DFT results

| Crystal | System | Method | Remark | Result |
|---|---|---|---|---|
| initially bare 4H-SiC(11-20) after adsorption of 3.7 H per nm² | removal of one surface atom as SiH(g), 1.07 nm² cell | HSE06//r²SCAN+rVV10 | not checked against measurements; an upper bound | removal energy (at the easiest site found, with any ligands taken from the surface) 9.37 eV |
| single Ru adatom on Cu(111) with 0.25 ML Ti substituted into the top layer | - | transition-state theory on r²SCAN+rVV10 | not checked against measurements; the added element's arrangement is assumed; the prefactor is assumed, and may be tenfold off | rate per path of exchange with a surface atom (25 °C) 19000 s⁻¹; rate per path of exchange with a surface atom (100 °C) 930000 s⁻¹; rate per path of exchange with a surface atom (250 °C) 7.8e+07 s⁻¹; rate per path of exchange with a surface atom (400 °C) 9.2e+08 s⁻¹ |